* alpha-cadmium diphosphide, P = 4 GPa: vdW-DF-cx reciprocal of the direction-averaged inverse hole effective mass 0.516 m_0
* SnMg2Se4 [I-42m, No. 121]: DFT-PBEsol static dielectric constant 8.5
* Al2Cu2Co [Imm2, No. 44]: DFT-r2SCAN electronic density of states near the Fermi level (within about 0.2 eV) 0.409 states/eV per atom
* SnZrSe2S2 [P-4, No. 81], P = 6 GPa: DFT-r2SCAN V/N 25.0 Å³ per atom
* SrTiO3 (strontium titanium trioxide) [Amm2, No. 38]: GW (G0W0 from PBE) calculated lowest direct bandgap 3.837 eV; vs lab value: SrTiO3 (cubic perovskite, Pm-3m): smallest direct gap 3.75 eV
* SrVSb2 [R-3m]: DFT-r2SCAN net magnetization 0.37 μ_B/atom
* CoTaZrSi2 [I-4m2, No. 119]: MS0 net magnetization 0.39 μ_B/atom
* NbInP2O8 [C2/m, No. 12]: DFT-PBEsol CBM effective mass 1.20 m_0